When HgSrGeSe4 (Ama2) is measured, the density is 5.814 g/cm³ (orthorhombic, 153 K, calculated from the unit cell). r²SCAN+rVV10 gives HgSrGeSe$_{4}$ (Ama2, #40) a shear modulus of 18.7 GPa, a Young's modulus of 47.9 GPa, a Poisson ratio of 0.28, a density of 5.78 g/cm³, a hydrostatic bulk modulus of 35.4 GPa and a universal anisotropy index of 0.46. r2SCAN predicts that Pt$_{6}$Sr$_{2}$BAs (I4mm, #107) has a shear modulus of 48.8 GPa, a Young's modulus of 130 GPa, a Poisson ratio of 0.34, a density of 13.1 g/cm³, a hydrostatic bulk modulus of 132 GPa and a universal anisotropy index of 0.06. r2SCAN gives BaSr2Ag2 (P4/mbm) a shear modulus of 11.1 GPa, a Young's modulus of 28.7 GPa, a Poisson ratio of 0.29, a density of 4.86 g/cm³, a hydrostatic bulk modulus of 22.7 GPa and a universal anisotropy index of 0.12. r2SCAN gives Ta4AlSi (I422) a shear modulus of 125 GPa, a Young's modulus of 312 GPa, a Poisson ratio of 0.25, a density of 13.1 g/cm³, a hydrostatic bulk modulus of 209 GPa and a universal anisotropy index of 0.38. r2SCAN predicts that CuMn3Cr8Se16 (R3m) has a shear modulus of 27.1 GPa, a Young's modulus of 72.7 GPa, a Poisson ratio of 0.34, a density of 5.34 g/cm³, a hydrostatic bulk modulus of 75.7 GPa and a universal anisotropy index of 0.11. r²SCAN+rVV10 predicts that Pd$_{3}$As$_{2}$S$_{8}$ (P$\bar{3}$m1, #164) has a shear modulus of 11.2 GPa, a Young's modulus of 28.5 GPa, a Poisson ratio of 0.27, a density of 3.93 g/cm³, a hydrostatic bulk modulus of 20.7 GPa and a universal anisotropy index of 0.33. r2SCAN gives Pd$_{2}$Ni$_{2}$TiZr$_{2}$As$_{4}$ (Pm, #6) a shear modulus of 61.0 GPa, a Young's modulus of 160 GPa, a Poisson ratio of 0.31, a density of 7.78 g/cm³, a hydrostatic bulk modulus of 140 GPa and a universal anisotropy index of 0.21. Experiment gives Li4O3H3Br (phase not stated) a density of 1.85 g/cm³ (solid close to the peritectic temperature of 289 C). r2SCAN predicts that Li$_{4}$O$_{3}$H$_{3}$Br (P2$_{1}$/m, #11) has a shear modulus of 10.6 GPa, a Young's modulus of 27.4 GPa, a Poisson ratio of 0.30, a density of 2.00 g/cm³, a hydrostatic bulk modulus of 21.2 GPa and a universal anisotropy index of 0.75.